formula & case & theory & remark & result \\
\hline
reaction chain-C6* → CCCCC* + C* on Co/Si-terminated CoSi(100) & chain-C6: a chain of bare carbon atoms & harmonic transition-state theory on RPBE//rev-vdW-DF2 & the barrier may be far too high, as the path may not begin at the reactant's lowest pose & log10 of the forward rate constant in s⁻¹ at 200 °C -8.9; log10 of the forward rate constant in s⁻¹ at 300 °C -5.2; log10 of the forward rate constant in s⁻¹ at 400 °C -2.7 \\
decomposition SiHF* → SiH* + F* over MnP-structured RhSi (011), Si termination, axes b < a < c & - & harmonic transition-state theory on optB88-vdW//rev-vdW-DF2 & the same calculation in rev-vdW-DF2 missed its lab check on barriers & log10 of the forward rate constant in s⁻¹ at 200 °C 7.7; log10 of the forward rate constant in s⁻¹ at 300 °C 8.5; log10 of the forward rate constant in s⁻¹ at 400 °C 9.1; common logarithm of the rate constant of the back reaction in s⁻¹ per site, at 300 °C and unit coverages 8.4 \\
dissociation step *CCC(C)CCHCO → *CHCC(C)CC + *CO on the (10-11) facet of Ru & - & harmonic transition-state theory on optB88-vdW//rev-vdW-DF2 & the same calculation in rev-vdW-DF2 missed its lab check on barriers & log10 of the forward rate constant in s⁻¹ at 200 °C 7.2; log10 of the forward rate constant in s⁻¹ at 300 °C 8.4; log10 of the forward rate constant in s⁻¹ at 400 °C 9.3; common logarithm of the rate constant of the back reaction in s⁻¹ per site, at 300 °C and unit coverages 0.2 \\
the reaction CH3C(CH)O* + O* → CH3C(C)O* + OH* on Rh(111) & - & harmonic transition-state theory on optB88-vdW//rev-vdW-DF2 & the same calculation in rev-vdW-DF2 missed its lab check on barriers & log10 of the forward rate constant in site⁻¹ s⁻¹ at 200 °C and unit coverages -2.2; log10 of the forward rate constant in site⁻¹ s⁻¹ at 300 °C and unit coverages 0.5; log10 of the forward rate constant in site⁻¹ s⁻¹ at 400 °C and unit coverages 2.4; common logarithm of the rate constant of the back reaction in s⁻¹ per site, at 300 °C and unit coverages 3.3 \\